DFT results

A C atom (in a molecule with no bond to the surface; bonded to N and 3 C) of intact adsorbed tBuNH2 on a-SiO2 with OH coverage of 4.1 nm⁻² (coverage 0.69 per nm²) was studied in r2SCAN on r2SCAN+rVV10 geometries (remark: one small patch, and a learned potential made the glass; the surface is metastable, as it has a lower form; at best metastable, as a reacted form is lower), where its initial-state Bader charge of C (no core hole) equals 0.40 e, its Bader charge of C with the core hole (hole charge included) equals -0.73 e and its Bader electron gain ΔN of the adsorbate in response to core ionization (overestimates the transferred charge) equals 0.09.